Computed values

According to DFT (r2SCAN), polar o-Hf0.5Zr0.5O2 with 3.12% of the cations replaced by Ba and 1.56% of the O sites left vacant as compensation (film orientation (111), biaxial strain 0%, one Zr16Hf15BaO63 SQS, switching path: uniform, polar ↔ spacer layer swap) (remark: the same calculation in r2SCAN+rVV10 missed its lab check; real films switch at far lower fields) has a forward intrinsic coercive field (maximum-slope estimate from the switching path) of 11.8 MV/cm and an intrinsic coercive field from the maximum slope of the switching path, backward of 10.1 MV/cm. At the r2SCAN+rVV10 level, a neutral As atom on N's site in H-covered GaN(000-1) (H on three top atoms in four, 1.05 nm² cell) (remark: this method missed its lab check) shows an E_seg from atomic layer 5 to a covered surface-layer site (negative if favourable) of -0.67 eV, a threefold-site surface segregation energy relative to the fifth atomic layer (negative if favorable) of -2.71 eV and an energy change on moving the solute from the fifth to the third atomic layer (negative if favourable) of -0.39 eV.